Calculated properties

| Crystal | Symmetry | System | Theory | Remark | Result |
|---|---|---|---|---|---|
| MoC | P-6m2 | Sn on C's site | DFT-r2SCAN | not checked against measurements | solution energy of Sn relative to bulk Sn and diamond 8.38 eV |
| Ni_i in amorphous As2Se3 | - | charge q = +3, EF − E_VBM = Eg/2, mean of the per-cell minimum-energy sites | r2SCAN+rVV10 on r2SCAN geometries | not checked against measurements; a learned potential made the glass; charge or spin leaves the guest in some cells; the guest binds to a flaw of the glass in some cells | incorporation energy with respect to bulk Ni 1.62 eV; dissolution energy with respect to a free Ni atom -3.23 eV |
| VSi2 | P6222 | B trapped at a vacancy of V, B next to 4 Si and 3 V, including the vacancy's formation, B taken from α-rhombohedral B, removed V referred to the pure element | DFT-r2SCAN | not checked against measurements | dissolution energy neglecting zero-point vibrations 4.16 eV |
| VN | P-6m2 | Rh on N's site | RPBE on r2SCAN geometries | not checked against measurements; may not be converged with the cell's size | dissolution energy of Rh with bulk Rh and N2 as reference states 8.26 eV |
| AlCTa2 | P63/mmc | Mo replacing Ta | RPBE on r2SCAN geometries | not checked against measurements | dissolution energy of Mo with elemental bulk Mo and Ta as reference states 0.76 eV |
| Fe_i in amorphous Al2O3 | - | charge q = +2, EF − E_VBM = Eg/2, mean of the per-cell minimum-energy sites | DD-PBE0 on r2SCAN geometries | not checked against measurements; a learned potential made the glass; the glass settled further in some cells | dissolution energy with respect to a free Fe atom -4.15 eV |
| NTa | P-62m | Be replacing N, rich limits from the elemental reference phases or the onset of spontaneous vacancy formation, neglecting secondary compound phases | RPBE on r2SCAN geometries | not checked against measurements; may not be converged with the cell's size | dissolution energy of Be from bulk Be (Ta-rich) 2.40 eV; dissolution energy of Be from bulk Be (N-rich) 4.37 eV |
| NNb2 | P-31m | Zr replacing Nb, rich limits from the elemental reference phases or the onset of spontaneous vacancy formation, neglecting secondary compound phases | RPBE on r2SCAN geometries | not checked against measurements | dissolution energy of Zr from bulk Zr (Nb-rich) -0.51 eV; dissolution energy of Zr from bulk Zr (N-rich) -1.73 eV |
| NTa2 | P-31m | Be replacing Ta, rich limits from the elemental reference phases or the onset of spontaneous vacancy formation, neglecting secondary compound phases | RPBE on r2SCAN geometries | not checked against measurements | dissolution energy of Be from bulk Be (Ta-rich) 2.06 eV; dissolution energy of Be from bulk Be (N-rich) 0.88 eV |
| Ti | P63/mmc | interstitial Ni | PBEsol on r2SCAN geometries | not checked against measurements | heat of solution of Ni from bulk nickel 1.12 eV |
| Mo3Al | Pm-3n | Ti on Al's site | optB86b-vdW on r2SCAN geometries | not checked against measurements | dissolution energy of Ti with elemental bulk Ti and Al as reference states 0.78 eV |
| Si3Ti5 | P63/mcm | interstitial Cr | optB86b-vdW on r2SCAN geometries | not checked against measurements | heat of solution of Cr from bulk chromium 2.28 eV |
| IrO2 | P42/mnm | bound I–vacancy pair, with the vacancy on the Ir site,, I neighboring 6 O, incl. Ir vacancy formation, μ_I from HI with H2 as product, μ_Ir from pure Ir | r2SCAN+rVV10 on rescaled r2SCAN geometries | not checked against measurements | dissolution energy neglecting zero-point vibrations 3.79 eV; energy of solution corrected for zero-point vibrations using r2SCAN frequencies 3.81 eV |
| extra Sn atom in organosilicate glass (SiCOH) with one methyl group to three Si | - | defect charge 0, energetically preferred site of each cell, arithmetic mean over cells | HSE06 on r2SCAN geometries | not checked against measurements; the glass is a bond-switching model | dissolution energy with respect to a free Sn atom -0.67 eV |
| CTa | Fm-3m | Nb replacing Ta, rich limits from the elemental reference phases or the onset of spontaneous vacancy formation, neglecting secondary compound phases | DFT-r2SCAN | not checked against measurements | dissolution energy of Nb from bulk Nb (Ta-rich) -0.79 eV; dissolution energy of Nb from bulk Nb (C-rich) -1.42 eV |
| Si2Ta | P6222 | Ga replacing Ta, rich limits from the elemental reference phases or the onset of spontaneous vacancy formation, neglecting secondary compound phases | DFT-r2SCAN | not checked against measurements | dissolution energy of Ga from bulk Ga (Ta-rich) 4.48 eV; dissolution energy of Ga from bulk Ga (Si-rich) 3.11 eV |